{"compound": "CoNi₃Pd₂", "space_group": "P2/m", "method": "GGA-PBEsol", "ρ [g/cm3]": 10.38, "average distance from each atom to its closest neighbor [Å]": 2.487, "a [Å]": 4.393, "unit cell dimension b [Å]": 2.600, "lattice parameter c [Å]": 6.278, "lattice parameter β (conventional cell) [degrees]": 92.69}
{"compound": "MnLi5", "space_group": "Cmmm", "method": "HSE", "remark": "not the ground state; doubtful: it relaxed to a cell whose proportions differ from the given one's by over 8%", "E_form [eV/atom]": 0.1}
{"compound": "CuAu₂AsSe₄", "space_group": "I4̄2m", "method": "GGA-PBEsol", "compression modulus [GPa]": 70}
{"compound": "ordered PtGe₀.₅Si₀.₅", "space_group": "Cm", "method": "HSE", "remark": "doubtful: it includes the strain energy of another functional's geometry", "E_form [eV/atom]": -0.6}
{"compound": "NbFeNiSi₂", "space_group": "I4̄m2", "method": "GGA-PBEsol", "lowest zone-center optical phonon frequency (negative if imaginary) [cm-1]": 149.3}
{"compound": "PbCd₂Te₃", "space_group": "Pmn2₁", "method": "r²SCAN", "mh* (harmonic average over directions) [m_e]": 0.456}
{"compound": "Ta₄WMoAg₂", "space_group": "Amm2", "method": "HSE12s+SOC", "calculated band gap [eV]": 0.0}
{"compound": "Ba₃HfSn₂O₉", "space_group": "P3̄m1", "method": "GGA-PBEsol", "remark": "without LO-TO splitting", "highest-frequency Γ mode without LO–TO splitting [cm-1]": 778}
{"compound": "SnMoGe₂", "space_group": "Pmc2₁", "method": "r²SCAN", "atomic volume [A^3/atom]": 21}
{"compound": "ordered AlAs₀.₂₅Sb₀.₇₅", "space_group": "Pmm2", "method": "OFR2", "electron effective mass m* [m_e]": 0.20}
{"compound": "Mg₂La₂Pd", "space_group": "I4/mmm", "method": "GGA-PBEsol", "lowest zone-center optical phonon frequency (negative if imaginary) [cm-1]": 49.46}
{"compound": "SrMg₆In₂", "space_group": "P4/mmm", "method": "r²SCAN", "atomic volume [A^3/atom]": 26}